## zinc nickel oxide ZnNi2O4 in I4_1/amd, tetragonal
r²SCAN+U results
E(lowest non-altermagnetic order) − E(lowest altermagnetic order): -2.4 meV per magnetic atom

## copper indium oxide Cu6InO8 in Fm-3m, cubic
r²SCAN+U results
E(lowest non-altermagnetic order) − E(lowest altermagnetic order): -15.0 meV per magnetic atom